r2SCAN+rVV10 gives non-crystalline 64.5In2O3·17.3Ga2O3·18.2SiO2 (remark: a learned potential made the glass) a ρ of 6.216 g cm⁻³, an elastic modulus (E) of 108 GPa, an average coordination number of the cations of 5.29, an average bond length d_avg of 2.075 angstrom and a formation energy E_f of -1.96 eV/atom.

r2SCAN+rVV10 gives amorphous Ge50Te50 (remark: a learned potential made the glass) a ρ of 5.531 g cm⁻³, an elastic modulus (E) of 29.5 GPa, a mean coordination number of 3.02 and a formation energy E_f of 0.0656 eV/atom.

r2SCAN gives a-Cu75Ni17B8 (remark: a learned potential made the glass) a ρ of 8.744 g cm⁻³, a mean coordination number of 12.0, an average bond length d_avg of 2.484 angstrom and a formation energy E_f of 0.0826 eV/atom.

r2SCAN+rVV10 gives non-crystalline Ag22Ga20Se58 (remark: a learned potential made the glass) a ρ of 5.654 g cm⁻³, an elastic modulus (E) of 34.0 GPa, a mean coordination number of 3.81, an average bond length d_avg of 2.578 angstrom and a formation energy E_f of -0.313 eV/atom.

r2SCAN predicts that a-Fe48Co13Si14B25 (remark: a learned potential made the glass) has a ρ of 6.831 g cm⁻³, a mean coordination number of 11.6, an average bond length d_avg of 2.408 angstrom and a formation energy E_f of -0.0594 eV/atom.

r2SCAN+rVV10 predicts that non-crystalline 61.9GeO2·25.8HfO2·9.3TiO2·3.1Bi2O3 (remark: a learned potential made the glass) has a ρ of 5.598 g cm⁻³, an elastic modulus (E) of 74.5 GPa, an average coordination number of the cations of 4.89, an average bond length d_avg of 1.924 angstrom and a formation energy E_f of -2.33 eV/atom.

r2SCAN+rVV10 predicts that non-crystalline 59.5SnO2·14.3Ga2O3·21.4SiO2·4.8Al2O3 (remark: a learned potential made the glass) has a ρ of 5.355 g cm⁻³, an elastic modulus (E) of 114 GPa, an average coordination number of the cations of 5.22, an average bond length d_avg of 1.953 angstrom and a formation energy E_f of -2.10 eV/atom.

r2SCAN+rVV10 gives non-crystalline Ag22Ge19As29Se30 (remark: a learned potential made the glass) a ρ of 5.807 g cm⁻³, an elastic modulus (E) of 35.2 GPa, a mean coordination number of 3.97, an average bond length d_avg of 2.595 angstrom and a formation energy E_f of -0.0144 eV/atom.

r2SCAN+rVV10 predicts that non-crystalline 40.8Bi2O3·26.8PbO·25.4HfO2·7TiO2 (remark: a learned potential made the glass) has a ρ of 8.350 g cm⁻³, an elastic modulus (E) of 49.0 GPa, an average coordination number of the cations of 5.01, an average bond length d_avg of 2.227 angstrom and a formation energy E_f of -1.90 eV/atom.

r2SCAN+rVV10 predicts that non-crystalline 43.8In2O3·32.8MgO·12.5Ga2O3·10.9WO3 (remark: a learned potential made the glass) has a ρ of 6.131 g cm⁻³, an elastic modulus (E) of 104 GPa, an average coordination number of the cations of 5.30, an average bond length d_avg of 2.076 angstrom and a formation energy E_f of -2.05 eV/atom.

r2SCAN+rVV10 gives amorphous Al39Ta36Ti25 oxide (remark: a learned potential made the glass) a ρ of 5.435 g cm⁻³, an elastic modulus (E) of 112 GPa, an average coordination number of the cations of 5.14, an average bond length d_avg of 1.900 angstrom and a formation energy E_f of -3.14 eV/atom.

r2SCAN predicts that a-Co45Fe18Sc15B22 (remark: a learned potential made the glass) has a ρ of 6.675 g cm⁻³, a mean coordination number of 11.9, an average bond length d_avg of 2.512 angstrom and a formation energy E_f of -0.120 eV/atom.